{"compound": "BiSn2SbSe5", "space_group": "Cm", "method": "SCAN", "average volume per atom [Å^3/atom]": 29.1}
{"compound": "In3BP4", "space_group": "P-4m2", "method": "PBEsol", "shear modulus (VRH average) [GPa]": 36.70, "Young's modulus (Voigt–Reuss–Hill average) [GPa]": 95.44, "C11 [GPa]": 129.4, "C12 [GPa]": 39.23, "C13 [GPa]": 62.32}